{"compound": "the gas-phase reaction Ru(acac)2 → Ru(acac) + acac", "system": "acac: acetylacetonato", "method": "PBE0-D3(BJ)", "remark": "not checked against measurements; a ground state's spin is unsure", "BDE at 298 K [kJ/mol]": 439.9, "entropy of reaction, ΔS_rxn (T = 298 K, P = 1 bar) [J/(mol K)]": 215}
{"compound": "gas-phase reaction SbH2(NHtBu) → SbH2 + NHtBu", "method": "r²SCAN-D4//PBE0-D3(BJ)", "remark": "not checked against measurements", "BDE at 298 K [kJ/mol]": 209.4}